DFT results

* cyclo[CCH₂CH₂CHCHCH₂CH₂CH] adsorbed on Ir(111) precovered with 3.9 N per nm², A = 1.03 nm²: optB88-vdW//rev-vdW-DF2 (remark: the same calculation in rev-vdW-DF2 missed its lab check on clean surfaces; the layer rearranges into a higher form than its reference, and a lower one may exist) formation energy w.r.t. CH₄(g) + H₂(g) 6.85 eV, weakening of adsorption relative to the clean surface (positive if weaker) 0.56 eV
* CH₃C(CH₂)(CH₃)N on the (110) surface of molybdenum precovered with 23.2 boron atoms per nm², A = 1.12 nm²: RPBE//rev-vdW-DF2 (remark: the same calculation in rev-vdW-DF2 missed its lab check on clean surfaces) energy of formation from CH₄(g), NH₃(g) and H₂(g) 3.50 eV, weakening of adsorption relative to the clean surface (positive if weaker) 0.42 eV
* NH₂NH/Ru(101̄5) precovered with dmbd at a density of 1.2 nm⁻², 1.69 nm² cell, dmbd: 2,3-dimethylbutadiene: r2SCAN+rVV10//rev-vdW-DF2 (remark: the same calculation in rev-vdW-DF2 missed its lab check on clean surfaces) formation energy w.r.t. NH₃(g) + H₂(g) 0.16 eV